Simulation summary

r2SCAN meta-GGA predicts that Ru4Rh5 (I4/mmm) has a volumetric mass density of 12.43 g/cm³, a formation energy ΔE_cp relative to the most competing phases of 24 meV/atom, a cohesive energy of 5.80 eV per atom and a total DOS at the Fermi energy of 0.90 per eV per atom.
HSE06 hybrid DFT predicts that Ba5Al6O14 (Cmc21) has a cell volume per atom of 15.3 Å3/atom.
r2SCAN meta-GGA predicts that the (001) surface of YCo2B2 (I4/mmm) (no spin) has a WF of 2.17 eV.
r2SCAN meta-GGA gives LuMoO4 (P2/c) a K_0 of 180 GPa.
Experimentally, HoCrO3 (Pnma) has an ordered moment of 7 μB (for Ho, 4.2 K, antiferromagnetic component only). r2SCAN+rVV10 gives HoCrO3 (Pnma) (remark: 4f moments left out) a largest atomic magnetic moment of 2.33 μB, a μ_0M_s of 0.00 T and an energy gain of the FM state over the most stable alternative spin configuration of -34 meV per magnetic atom.
r2SCAN+rVV10 predicts that Hg7Cd8RuTe8S8 (P1) has a volumetric mass density of 6.59 g/cm³, a formation energy ΔE_cp relative to the most competing phases of 146 meV/atom and a cohesive energy of 2.45 eV per atom.
HSE06 hybrid DFT predicts that GaAlSb2 (R3m) has a theoretical minimum direct band gap of 1.05 eV and a theoretical fundamental gap including spin–orbit effects of 0.82 eV.
r2SCAN+rVV10 gives In7BSe20 (Cm) a total magnetic moment per atom of 0.00 μB/atom.
r2SCAN meta-GGA gives δ-Lu4Hf3O12 a cell volume per atom of 12.5 Å3/atom.
r2SCAN meta-GGA predicts that an α-CuAlCl4(001) slab has a γ_surf of 0.16 J m-2.
r2SCAN meta-GGA gives YCr(BO3)2 (R-3) a shear modulus μ of 78 GPa and a Young's modulus of 204 GPa.
the study of a defect (r2SCAN, against HSE06's band edges) predicts that B on Si's site in 2H-SiC (P63mc) has an E_form (mid-gap Fermi level, growth conditions favoring the defect) of 1.31 eV.